formula; space group; case; functional; result
ScSi; Cmcm; -; r2SCAN; B_0 104 GPa
Ni2GaSi; P-6m2, hexagonal; -; r2SCAN; "ρ 6.73 g/cm^3; E_coh 4.54 eV atom⁻¹; electronic DOS g(E_F) 0.511 per eV per atom"
Rb2BaSiO4; P213; -; r2SCAN; "ρ 4.62 g/cm^3; E_coh 5.09 eV atom⁻¹"
AgAlSnSe4; Imma; Be on Al's site; r²SCAN, against HSE06's band edges; "ionization energy of the deepest defect level, measured from the nearer band edge 0.16 eV; defect acceptor level above the valence band edge 0.16 eV; defect capture barrier E_b (classical) 0.25 eV; photon energy at the acceptor emission maximum 0.34 eV"
BaCaSi2N4; P2_1/c, monoclinic; -; r²SCAN+rVV10; net spin moment 0.00 μB per atom
Sr7Ge2S6; Fmm2; (331) surface; r2SCAN; specific surface energy 0.47 J/m^2
Y9Mg17; Cmmm, orthorhombic; -; r2SCAN; "ρ 3.01 g/cm^3; ΔE vs. competing phases 26 meV atom⁻¹; E_coh 2.64 eV atom⁻¹; electronic DOS g(E_F) 0.54 per eV per atom"
Zn4B6O12Te; I-43m; -; r2SCAN; net spin moment 0.00 μB per atom